Simulation summary

Task: estimate the ωB97M-V//r2SCAN+rVV10 with a CCSD(T) cluster correction result for the reaction O-SiH(NMe2)2* + H → O-SiH(NMe2)(NMeCH2)* + H2 (hydrogen abstraction by a radical; following O-H* + SiH(NMe2)3 → O-SiH(NMe2)2* + HNMe2; the grafted Si is bonded to one O of the surface) on α-cristobalite SiO2(101) with 4.9 single Si-OH groups per nm² (1.63 nm² simulation cell) (remark: not checked against measurements).
Answer: activation barrier (from the adsorbed state) 0.29 eV, transition-state energy (relative to the separated reactants) 0.36 eV, reverse barrier (from the adsorbed products) 0.74 eV and overall barrier (largest rise from any state to a later one, desorption included) 0.36 eV

Task: estimate the HSE06-D3(BJ)//r2SCAN+rVV10 with a CCSD(T) cluster correction result for the reaction SiH3(g) + Cl* → SiH3Cl(g) (abstraction by a radical) at a surface Si atom on Cl-passivated Si(001)-(2×1) (2.36 nm² simulation cell) (remark: r2SCAN+rVV10 missed its lab check on barriers; a barrierless path may exist).
Answer: activation barrier (from the adsorbed state) 0.29 eV, transition-state energy (relative to the separated reactants) 0.14 eV, reverse barrier (from the adsorbed products) 0.97 eV and overall barrier (largest rise from any state to a later one, desorption included) 0.29 eV

Q: What does optB88-vdW//r2SCAN+rVV10 give for the reaction WCl5 → WCl4* + Cl* at a full inhibitor layer of acetic acid (bound by AcOH → C2H3O2* + ½ H2; 7.4 per nm²) on bare tungsten(110) (1.48 nm² periodic slab model) (remark: not checked against measurements; from a constrained structure, not a true saddle; the adsorbed precursor is ionized, so this holds only at about one per cell)?
A: The activation barrier (from the adsorbed state) is 5.31 eV.

Task: estimate the rev-vdW-DF2//r2SCAN+rVV10 result for the etch step (*Ge)2(*SiH)GeH + HCl(g) → (*Ge)2GeHCl + *SiH2 (HCl breaking the Ge-Si dimer bond) on Si0.5Ge0.5(100)-(2×1), with one H on each dimer atom (1.22 nm² cell) (remark: r2SCAN+rVV10 missed its lab check on barriers; one random arrangement of the alloy).
Answer: activation barrier (from the adsorbed state) 1.17 eV, transition-state energy (relative to the separated reactants) 1.04 eV, reverse barrier 1.72 eV and overall barrier (largest rise from any state to a later one) 1.17 eV

Q: What does rev-vdW-DF2//r2SCAN+rVV10 give for the reaction C4H4N* + H* → pyrrole at a full inhibitor layer of pyrrole (bound by pyrrole + OH* → C4H4N* + H2O; 3.3 per nm²) on amorphous HfO2 with 6.7 OH per nm² (1.19 nm² cell) (remark: r2SCAN+rVV10 missed its lab check on layers' densities and losses; one patch of a glass that a learned potential made)?
A: The activation barrier is 0.48 eV, the reaction energy (to the adsorbed products) is 0.17 eV, the reaction energy (to the separated products) is 0.85 eV and the desorption energy of the gaseous product is 0.68 eV.

Q: What does RPBE//r2SCAN+rVV10 give for the reaction CF3C2H4SH → C3H4F3S* + H* (by S-H scission) on bare molybdenum(110) (1.12 nm² periodic slab model) (remark: r2SCAN+rVV10 missed its lab check on barriers)?
A: The activation barrier (from the adsorbed state) is 0.14 eV and the transition-state energy (relative to the separated reactants) is -0.60 eV.

Task: estimate the RPBE//r2SCAN+rVV10 result for the reaction MoCp2H2 → MoH(C5H5)2* + H* (MoCp2H2 = bis(cyclopentadienyl)dihydridomolybdenum) on bare ruthenium(0001) (1.01 nm² periodic slab model) (remark: r2SCAN+rVV10 missed its lab check on barriers; a higher saddle may lie on the way; a lower path may exist; a structure isn't fully relaxed; crowded by its periodic images; the adsorbed molecule has a nearly broken bond).
Answer: activation barrier (from the adsorbed state) 1.31 eV

Task: estimate the r2SCAN+rVV10 result for the reaction Ru(dmbd)(CO)3 → Ru(dmbd)(CO)2* + CO (neutral ligand's displacement; dmbd = 2,3-dimethylbutadiene) on (0001) surface of β-Si3N4 covered by 6.0 NH2 and 6.0 NH per nm² (1.50 nm² simulation cell) (remark: not checked against measurements).
Answer: activation barrier (from the adsorbed state) 1.59 eV, transition-state energy (relative to the separated reactants) 1.00 eV, reverse barrier (from an intermediate) 0.94 eV and overall barrier (largest rise from any state to a later one, desorption included) 1.59 eV

Q: What does rev-vdW-DF2//r2SCAN+rVV10 give for the ligand transfer O* + COCl2 → O-COCl* + Cl*, which hands Cl to a top Mo atom (originally bonded to 6 O) on unmodified α-MoO3(010) surface (in-plane supercell area: 1.29 nm2) (remark: not checked against measurements; the slab may be too thin)?
A: The activation barrier (from the adsorbed state) is 1.66 eV, the transition-state energy (relative to the separated reactants) is 1.41 eV, the reverse barrier is 0.92 eV and the overall barrier (largest rise from any state to a later one) is 1.66 eV.

Q: What does optB88-vdW//r2SCAN+rVV10 give for the reaction O-H* + Ru(dmbd)(CO)3 → O-Ru(CO)3(dmbd·H)* (Ru(dmbd)(CO)3 = tricarbonyl(2,3-dimethylbutadiene)ruthenium) on amorphous TiO2 with 4.1 OH per nm² (1.46 nm² cell) (remark: r2SCAN+rVV10 missed its lab check on barriers; a lower path may exist; one patch of a glass that a learned potential made)?
A: The activation barrier (from the adsorbed state) is 0.82 eV and the transition-state energy (relative to the separated reactants) is -0.35 eV.

Q: What does RPBE//r2SCAN+rVV10 give for the reaction aniline → NHPh* + H* (by N-H scission) on bare WC(0001), ending in W (0.88 nm² periodic slab model) (remark: r2SCAN+rVV10 missed its lab check on barriers)?
A: The activation barrier (from the adsorbed state) is 0.92 eV and the transition-state energy (relative to the separated reactants) is -0.21 eV.

Q: What does r2SCAN+rVV10 give for the reaction PH3(g) + CH3* → PH2* + CH4(g) (exchange with a surface group; the molecule's H atom bonds to the surface group's C atom, and the rest of the molecule stays on the surface) at a surface Al atom on otherwise clean AlAs(110) (a neighbouring As bears H, 1.36 nm² cell) (remark: not checked against measurements)?
A: The activation barrier (from the adsorbed state) is 1.07 eV, the transition-state energy (relative to the separated reactants) is -0.05 eV and the reverse barrier (from the adsorbed products) is 0.82 eV.

Q: What does RPBE//r2SCAN+rVV10 give for the reaction N (adatom) + P (top layer) → N (top layer) + P (adatom) (an adatom's exchange into the top layer) on bare InP(110) surface (1.47 nm² simulation cell) (remark: not checked against measurements; its electronic state is in doubt)?
A: The activation barrier (from an intermediate) is 1.83 eV and the reverse barrier (from an intermediate) is 1.53 eV.

Q: What does r2SCAN+rVV10 give for the reaction Mo(MeCp)(CO)2(NO) → Mo(CO)2(NO)* + MeCp* (Mo(MeCp)(CO)2(NO) = dicarbonyl(methylcyclopentadienyl)(nitrosyl)molybdenum) on Cu2O(100) with 5.6 bridging OH per 100 Å² (model for the native oxide on copper) (1.43 nm² periodic slab model) (remark: this method missed its lab check on barriers)?
A: The activation barrier (from the adsorbed state) is 1.74 eV and the transition-state energy (relative to the separated reactants) is 0.84 eV.

Q: What does rev-vdW-DF2//r2SCAN+rVV10 give for the reaction Mo(MeCp)(CO)2(NO) → C8H6MoNO3* + H* (by C-H scission; Mo(MeCp)(CO)2(NO) = dicarbonyl(methylcyclopentadienyl)(nitrosyl)molybdenum) on bare platinum(111) (1.07 nm² periodic slab model) (remark: r2SCAN+rVV10 missed its lab check on barriers; its electronic state is in doubt)?
A: The activation barrier (from the adsorbed state) is 0.82 eV and the transition-state energy (relative to the separated reactants) is -1.89 eV.

Task: estimate the RPBE//r2SCAN+rVV10 result for the reaction HfCl4 → HfCl3* + Cl* on bare cobalt(0001) (0.84 nm² periodic slab model) (remark: r2SCAN+rVV10 missed its lab check on barriers).
Answer: activation barrier (from the adsorbed state) -0.04 eV and transition-state energy (relative to the separated reactants) 0.07 eV